DFT results

Formula	Space group	System	Theory	Remark	Result
Co6PtNi	C2/m	-1.2% uniaxial strain along [100]	hybrid DFT (HSE06)	-	DOS near EF (about ±0.2 eV) 0.350 states/eV per atom; spin polarization near the Fermi level -44.68 %; largest single-site spin moment (m_max) 2.125 μ_B
Mg-Ir-Ag-In compound MgIrAgIn	No. 111	-	MACE-MPA-0 (machine-learned potential)	-	polycrystalline transverse sound velocity 1.677 km s⁻¹; θD from elastic constants 217.3 K
sodium rhodium selenide (NaRhSe2)	No. 166	-	DFT (LDA)	-	formation enthalpy -0.70 eV/atom
cesium copper gold iodide (Cs2CuAuI6)	No. 139	-	DFT-PBEsol	doubtful	static dielectric constant ε0 16.3